{"compound": "θ-TaN", "space_group": "P-6m2", "system": "Ag migration by the vacancy mechanism, path: the lowest for long-range travel within one plane, on Ta's site, paired with a vacancy of Ta", "method": "GGA-PBEsol", "remark": "not checked against measurements", "E_m [eV]": 2.91, "migration volume (positive if pressure raises the barrier) [Å³]": 0.6, "rate of change of the diffusion barrier with equibiaxial tensile strain in the (001) plane [meV/%]": -66, "minimum strain derivative of the migration barrier over orientations, uniaxial stress along [100] (tensile strain positive) [meV/%]": -80, "highest change in migration barrier per unit tensile strain over all orientations, uniaxial stress along [100] [meV/%]": 78}
{"compound": "the gas-phase dissociative electron attachment e⁻ + MnCp(CO)(OH2) → Mn(CO)(OH2)⁻ (as loosely held pieces) + Cp", "method": "ωB97M-V//ωB97X-D3(BJ)", "remark": "not checked against measurements; a ground state's spin is unsure; spin-contaminated", "thermochemical threshold at 0 K [eV]": 2.60}
{"compound": "Ti₂N", "space_group": "P4₂/mnm", "system": "dissolved Re, rich limits set by the pure elements or spontaneous vacancies, ignoring other compounds", "method": "optB86b-vdW on r²SCAN geometries", "remark": "the same calculation in r2SCAN missed its lab check", "Ti-rich equilibrium activation enthalpy of diffusion via V_Ti, with its most stable site as the zero of energy [eV]": 7.09, "activation energy for Ti-vacancy-mediated diffusion at equilibrium under N-rich conditions, referenced to the most stable site [eV]": 4.91}
{"compound": "WC", "space_group": "P6̄m2", "system": "dissolved K, rich limits set by the pure elements or spontaneous vacancies, ignoring other compounds", "method": "optB86b-vdW on r²SCAN geometries", "remark": "the same calculation in r2SCAN missed its lab check; may not be converged with the cell's size; this route is in doubt", "W-rich equilibrium activation enthalpy of diffusion via V_W, with its most stable site as the zero of energy [eV]": 8.51, "activation energy for W-vacancy-mediated diffusion at equilibrium under C-rich conditions, referenced to the most stable site [eV]": 8.02}
{"compound": "wurtzite InN", "space_group": "P6₃mc", "system": "B on the In site, charge +1, 1 unpaired electron, B relaxed off the site, no free-carrier scattering, 1e20 defects/cm³", "method": "HSE06 (partly with r²SCAN force constants) + T-matrix and Boltzmann transport", "remark": "the same calculation in r2SCAN missed its lab check on dopants that give free carriers; the defect's scattering is probably a little low; leaves out scattering by the defect's spin or reorientation; from a small supercell, whose images affect the defect strongly", "average inverse phonon lifetime due to defects at 0.5 THz [ns⁻¹]": 0.044, "average inverse phonon lifetime due to defects at 1 THz [ns⁻¹]": 0.69, "average inverse phonon lifetime due to defects at 1.5 THz [ns⁻¹]": 3.6, "average inverse phonon lifetime due to defects at 2 THz [ns⁻¹]": 14, "average inverse phonon lifetime due to defects at 3 THz [ns⁻¹]": 67, "average inverse phonon lifetime due to defects at 4 THz [ns⁻¹]": 76}
{"compound": "CuAu-I ordered InGaAs2", "space_group": "P-4m2", "system": "Au on Ga's site, net spin 0 μB at charge 0 and 1 μB at charge -1", "method": "DD-r²SCAN", "remark": "the spin is unsure; such values missed their lab check", "relaxation energy in charge state 0, from the equilibrium geometry of charge state -1 [eV]": 0.07, "Huang–Rhys factor for lattice relaxation after the charge-state change -1 → 0, evaluated in charge state 0": 5.4, "effective phonon energy at charge 0, 0/-1 configuration coordinate [meV]": 11, "relaxation energy in charge state -1, from the equilibrium geometry of charge state 0 [eV]": 0.08, "Huang–Rhys factor for lattice relaxation after the charge-state change 0 → -1, evaluated in charge state -1": 5.8, "effective phonon energy at charge -1, 0/-1 configuration coordinate [meV]": 11}
{"compound": "zinc-blende CdTe", "space_group": "F-43m", "system": "vacancy of Cd next to a vacancy of Te, in its lowest form at each charge", "method": "DD-r²SCAN", "remark": "not checked against measurements", "relaxation volume (charge state +2, electron reservoir at the VBM) [Å³]": 25.6, "relaxation volume in charge state +2 with the Fermi level at the conduction band minimum [Å³]": 52.5, "(dE_f/dε_∥)_min over orientations, (001) biaxial strain, tension positive, q = +2, E_F = E_VBM [meV/%]": -72, "largest (most positive) strain derivative of the formation energy among defect orientations, (001) biaxial tension, charge state +2, Fermi level at the valence band maximum [meV/%]": 12, "minimum ∂E_form/∂ε over orientations, uniaxial tension along [110] with lateral relaxation, charge state +2, Fermi level at E_v [meV/%]": -44, "max ∂E_form/∂ε for [110] uniaxial stress, tension positive, maximum taken over orientations, charge state q = +2, ε_F = VBM [meV/%]": 21}
{"compound": "NbI₅* → NbI₄* + I* on Cl-precovered, Si-terminated NbSi₂(101̄2) (7.8 Cl/nm²)", "system": "1.53 nm² cell", "method": "harmonic transition-state theory on r²SCAN+rVV10//rev-vdW-DF2", "remark": "the same calculation in rev-vdW-DF2 missed its lab check on clean surfaces' barriers; the surface itself rearranges; the layer rearranges into a lower form than its reference; an adsorbed state may be short-lived; it may split as it lands; the layer has a lower arrangement that the search missed; counts from the reactant's rearranged layer; the top may be too high, as its layer is in a higher form than the reactant's; no saddle, as the path falls straight to the products; may be too fast, as any rise to the separated fragments isn't counted", "log10 of the forward rate constant in s⁻¹ at 200 °C": 13.0, "log10 of the forward rate constant in s⁻¹ at 300 °C": 13.1, "log10 of the forward rate constant in s⁻¹ at 400 °C": 13.1}
{"compound": "2H-AlN", "system": "B–C complex (B_Al–C_N), charge +2, spin 1/2, about Cs symmetry, nucleus: Al with 4 N at 1.88 to 1.93 Å, 4.97 Å from the atom with the most spin, mean of 2 alike", "method": "HSE", "remark": "the isotropic part lacks core polarization", "smallest-magnitude principal component of A(²⁷Al) [MHz]": 3.81, "principal ²⁷Al hyperfine coupling of second-largest magnitude [MHz]": 3.96, "largest-magnitude principal component of A(²⁷Al) [MHz]": 5.59}
{"compound": "Si–O bond cleavage in SiF₃-OSiH₃ (a cluster model of SiO₂) by OH⁻ in aqueous solution", "system": "2 further explicit waters, etchant at 1 mol/L, an alternative to the lowest path found, associative path", "method": "r²SCAN-D4/SMD//B3LYP-D4", "remark": "this method missed its lab check; rough, as a constrained structure stands in for a saddle", "effective activation Gibbs energy at 25 °C (maximum rise above the lowest preceding minimum, reactants included) [kJ/mol]": 65.7}
{"compound": "BN", "space_group": "F4̄3m", "system": "C–Mg complex (C_N–Mg_B), charge +1, spin 1/2, about C1 symmetry, nucleus: B with 4 N at 1.52 to 1.58 Å, 1.52 Å from the atom with the most spin", "method": "PBEsol on HSE06 geometries", "remark": "probably depends on the cell's size", "a_iso(¹¹B) [MHz]": -7.45, "dipolar hyperfine coupling T of ¹¹B (A∥ = a_iso + 2T) [MHz]": 0.69, "nuclear quadrupole coupling constant of ¹¹B [MHz]": 0.34, "Voronoi spin population of the atom [electrons]": 0.000}
{"compound": "amorphous In-Ga oxide (In:Ga = 2:1)", "system": "O atom (bonded to 2 In and 2 Ga; 2.88 Å from the defect) at an O vacancy holding one H (charge +1; as H on metal; the missing O was bonded to 2 In and 2 Ga; nearest metals In at 1.9 Å, Ga at 2.0 Å, In at 2.1 Å, Ga at 2.9 Å and Ga at 3.6 Å)", "method": "r²SCAN", "remark": "not checked against measurements; a learned potential made the glass; includes a lasting rearrangement of the glass; without the cell's charged background, about 0.2 eV higher per unit of positive charge; with the core hole its sign may differ", "initial-state contribution to the O 1s binding energy shift from the average over O atoms in the defect-free film [eV]": 0.72, "initial-state O 1s core-level binding energy shift relative to the same atom in the defect-free structure [eV]": -0.06}
{"compound": "a-InGaZnO (In:Ga:Zn = 1:3:6)", "system": "Zn atom (bonded to 4 O at 1.89 to 2.03 Å), defect-free, quenched sample 7", "method": "LAK on r²SCAN geometries", "remark": "such values missed their lab check; a learned potential made the glass", "⁶⁷Zn quadrupole coupling constant (C_Q) [MHz]": -19.2}
{"compound": "gas-phase ion-pair process e⁻ + Fe(CO)₄(PF₃) → Fe(CO)₄⁺ + PF₃⁻ + e⁻", "method": "ωB97M-V//ωB97X-D3(BJ)", "remark": "not checked against measurements; far from the other functionals; the double hybrid and the other functionals disagree; a ground state's spin is unsure", "thermochemical threshold at 0 K [eV]": 8.73}
{"compound": "hafnon (HfSiO₄)", "system": "Al–F complex (Al_Si–F_O), charge +1, spin 1/2, about C1 symmetry, nucleus: Si with 4 O at 1.63 Å, 3.28 Å from the atom with the most spin", "method": "DD-PBE0 on HSE06 geometries", "remark": "the isotropic part lacks core polarization", "²⁹Si isotropic hyperfine coupling constant [MHz]": 2.08, "anisotropic part b of the silicon-29 hyperfine interaction (where A∥ = a + 2b) [MHz]": -0.33}
{"compound": "zinc blende Zn0.67Mg0.33O with uncompensated vacancies on 4.17% of the O sites", "system": "stress-free, one quasi-random Zn32Mg16O46 cell", "method": "HSE06 on r²SCAN+rVV10 geometries", "remark": "not checked against measurements", "energy referenced to the wurtzite polymorph [meV per formula unit]": 33.1}